Simulation summary

At the PBEsol level, an Ir2Co2NiAl5(110) slab [P2/m, No. 10] (5.3 Å thick film) shows a N(E) within ~0.2 eV of EF of 0.610 states/eV per atom. According to PBEsol+SOC, a Co2AgAl4(11-20) slab [R-3m, No. 166] (4.2 Å thick film) has a N(E) within ~0.2 eV of EF of 0.881 states/eV per atom, a largest atomic spin magnetic moment of 1.330 μ_B and a largest magnitude of the atomic orbital moment μL of 0.067 μ_B. According to HSE06, a Pd5Sn(100) slab [Cmmm, No. 65] (8.0 Å thick film) has a N(E) within ~0.2 eV of EF of 0.374 states/eV per atom. According to r2SCAN, an IrRh8(001) slab [I4/mmm, No. 139] (3.8 Å thick film) has a N(E) within ~0.2 eV of EF of 2.093 states/eV per atom.